At the DFT-PBEsol level, Cd<sub>2</sub>Hg<sub>2</sub>Se<sub>3</sub>Te (Pm) (-1.5% biaxial strain in the (100) plane) shows a calculated energy band gap of 0.00 eV.
At the M08-SO level, CdBeSi<sub>2</sub>P<sub>4</sub> (I-4) shows a calculated energy band gap of 3.99 eV.
According to DFT-PBEsol, GaInSb<sub>2</sub> (P-4m2) (+3.6% shear strain between [110] and [001]) has an E(ε) − E(0) of 3.708 meV per atom and a shear stress τ of 1.077 GPa.
At the DFT-PBEsol level, NiCo<sub>2</sub>RuSi<sub>8</sub> (P4/mmm) (+3% biaxial strain in the (001) plane, other dimensions held) shows a near-Fermi-level density of states (DOS, window half-width ≈ 0.4 eV) of 0.412 states/eV per atom, an E(ε) − E(0) of 26.41 meV per atom and an average in-plane stress (tensile positive) of 9.745 GPa.
According to MS-PBEl, SnSi3Ge4 (P3m1) (at 1.5 GPa) has a near-Fermi-level density of states (DOS, window half-width ≈ 0.2 eV) of 0.080 states/eV per atom.
According to DFT-PBEsol, CdMgK<sub>2</sub>Sb<sub>2</sub> (P-4m2) has an isotropic shear modulus μ (Hill approximation) of 14.68 GPa, an isotropic Young's modulus in the Voigt–Reuss–Hill (VRH) scheme of 36.78 GPa, a second-order elastic constant C<sub>11</sub> of 57.26 GPa, a second-order elastic constant C<sub>12</sub> of 8.18 GPa and a second-order elastic constant C<sub>13</sub> of 14.21 GPa.
At the r2SCANh+SOC level, Zn<sub>2</sub>CsRbP<sub>2</sub> (P-3m1) shows a calculated energy band gap of 1.30 eV.
According to DFT-r2SCAN, cubic aluminium antimonide (+2% biaxial strain in the (111) plane) has an E(ε) − E(0) of 8.869 meV per atom and an average in-plane stress (tensile positive) of 2.328 GPa.